Simulation summary

At the DFT-r2SCAN level, a neutral vacancy on the iridium sublattice (V_Ir) (next to 2 Co and 10 Ir) in Ir₃Co [Pmmm, No. 47] (32 atoms per supercell) shows a mean outward shift of the defect site's first shell of neighbours of -0.031 Å and a largest shift of a host atom of 0.059 Å.
According to DFT-PBEsol, a neutral Pt-on-Co antisite in CoPtNi6 [P4/mmm] (32-atom cell) has a density of states within about 0.4 eV of the Fermi level of 1.413 states/eV per atom, a spin polarisation near the Fermi level of -55.67 %, a net spin moment of the cell of 22.18 μB and a largest spin moment on one atom of 1.846 μB.
According to DFT-r2SCAN, neutral antisite scandium on the indium sublattice (Sc_In) in YSc₃In₂N₆ [P3̄m1, No. 164] (36 atoms per supercell) has a mean outward shift of the defect site's first shell of neighbours of -0.047 Å and a largest shift of a host atom of 0.052 Å.
According to DFT-r2SCAN, a neutral vacancy on the tantalum sublattice (V_Ta) (site 3 of 7) in Ta₁₃Nb₃ [Amm2, No. 38] (32 atoms per supercell) (remark: doubtful) has a density of states within about 0.4 eV of the Fermi level of 1.156 states/eV per atom.
According to DFT-r2SCAN, MgYAlGe2 [P3m1] has a lattice constant a of 4.264 Å, a lattice constant c of 6.910 Å, a density of 4.356 g/cm³, a mean distance to the nearest neighbour of 2.677 Å and a shortest distance between two atoms of 2.592 Å.
According to DFT (LDA), a (100)-oriented SrInP surface [Pnma, No. 62] (11.1 Å thick film) has a density of states within about 0.2 eV of the Fermi level of 0.431 states/eV per atom.
According to SOGGA11, Sr₉Al₈SnSi₁₈ [P1, No. 1] (middle pair) (remark: doubtful: it includes the strain energy of another functional's geometry) has an interaction energy of the pair (negative for attraction) of 0.081 eV.
According to HISS, a (100)-oriented CdZn₂S₃ surface [Imm2, No. 44] (9.7 Å thick film) has an electron affinity of 3.4 eV.
At the DFT-PBEsol level, a neutral vacancy on the aluminum sublattice (V_Al) (next to 8 Al, 2 Cu and 2 Ta) in TaMoCuAl₈ [Cm, No. 8] (pure-element reservoirs, 33-atom supercell) shows a formation energy of 1.6 eV.
At the DFT-r2SCAN level, a (010)-oriented FeCo₃Pt surface [P2₁/m, No. 11] (5.4 Å thick film) shows a surface energy of 2.3 J/m2.
At the r2SCAN+rVV10 level, titanium on the lutetium site (Ti_Lu) in zircon-type lutetium orthovanadate (sublattice concentration 1/6) shows a net spin moment of the cell of 1 μB and a largest spin moment on one atom of 0.728 μB.
According to DFT-PBEsol, a (110)-oriented Ni₃Te₂Se₄ surface [C2/m, No. 12] (3.6 Å thick film) has a surface energy of 0.7 J/m2.